Computed values

Q: What does r2SCAN give for CuGaAl (P4/nmm)?
A: The interband contribution to ε2 at 3 eV is 18 and the interband contribution to ε2 at 5 eV is 5.5.

Task: estimate the r2SCAN result for MgNi₂Si (No. 194).
Answer: width of the photon-energy range with hyperbolic dispersion 0.00 eV and interband ε2 averaged over 800–2500 nm 19

Q: What does r2SCAN give for Rh5Si3 (Pbam)?
A: The distance between the nearest rhodium and silicon atoms is 2.33 Å.

Q: What does r2SCAN+rVV10 give for Tl2TcCl6 (P-3m1)?
A: The absolute value of the spin moment μS at the Tc site (SOC included) is 2.01 Bohr magnetons.